Simulation summary

crystal & symmetry & system & method & remark & result \\
\hline
Ga6N2PAs3 & P3m1 & - & MACE-MPA-0 (machine-learned potential) & without LO-TO splitting & highest phonon wavenumber at q = 0 (without LO–TO splitting) 555 1/cm \\
TiHf₂Se₃S₃ & P1 & P = 6 GPa & rVV10 & - & V/N 20.8 Å^3/atom \\